Simulation summary

* Y3Ge2Si2 (001) (C2/m), 13.4 Å thick film: r2SCAN+SOC (remark: doubtful: it includes the strain energy of another functional's geometry) surface energy 1.01 J/m²
* YScInAl (110) (F-43m), 5.0 Å thick film: DFT (PBEsol) surface energy 1.14 J/m²
* Ca3Ni2Ga4 (C2/m), (010) surface, 8.6 Å film: DFT-LDA (remark: doubtful: it includes the strain energy of another functional's geometry) surface energy 1.16 J/m²
* CsCl-type TiRu (110), 10.8 Å thick film: DFT-LDA (remark: doubtful: it includes the strain energy of another functional's geometry) surface energy 3.09 J/m²
* Ni2Cu (001) (C2/c), 6.1 Å thick film: r2SCAN meta-GGA surface energy 1.85 J/m²
* NbNi4P2 (001) (P42/mnm), 7.0 Å thick film: MACE-MPA-0 (machine-learned potential) surface energy 2.05 J/m²
* tantalum hemicarbide (Ta2C) (P-31m), (10-10) surface plane, 12.4 Å thick film: PET-OMat-S (machine-learned potential) surface energy 3.12 J/m²
* titanium monosulfide (TiS) (I41md), (110) surface plane, 11.3 Å thick film: r2SCAN meta-GGA surface energy 1.54 J/m²
* SrCa4S5 (100) (C2/m), 11.6 Å thick film: HSE06 hybrid DFT surface energy 1.26 J/m²
* SrMn2F6 (010) (C2/m), 8.1 Å thick film: CHGNet 0.3.0 (machine-learned potential) (remark: not the ground state) surface energy 0.30 J/m²
* Nb5VW4 (101) (P4/mmm), 12.5 Å thick film: rev-vdW-DF2 (remark: doubtful: it includes the strain energy of another functional's geometry) surface energy 3.41 J/m²
* Ba2Ag2AsSb (11-20) (P-6m2), 7.0 Å thick film: HSE06 hybrid DFT (remark: doubtful: it includes the strain energy of another functional's geometry) surface energy 0.72 J/m²
* CaYS2 (11-20) (P63/mmc), 9.7 Å thick film: r2SCAN meta-GGA surface energy 1.06 J/m²
* AgIn (10-10) (P6/mmm), 13.1 Å thick film: PET-OMat-S (machine-learned potential) surface energy 0.42 J/m²
* Ni3AuSn6 (11-20) (R-3m), 6.4 Å thick film: HSE06 hybrid DFT (remark: doubtful: it includes the strain energy of another functional's geometry) surface energy 0.85 J/m²
* Pd5Au7 (100) (C2/m), 12.8 Å thick film: rev-vdW-DF2 (remark: doubtful: it includes the strain energy of another functional's geometry) surface energy 1.55 J/m²